Calculated properties

[PBEsol] Hf₂Mn₃Fe (space group R3̄m, rhombohedral), +1.5% (101̄0) biaxial strain: cell length c = 12.31 Å, volumetric mass density = 11.56 g/cm³, mean NN distance = 2.541 Å, shortest Hf nearest-neighbour distance = 2.789 Å, first-shell Hf bond distance (max.) = 3.036 Å, perpendicular strain ε_⊥ along the (101̄0) normal = -1.589 %
[MACE-MPA-0 (machine-learned potential)] SbGa₃N₂P₂ (space group P3m1, trigonal): bulk modulus B_0 = 73 GPa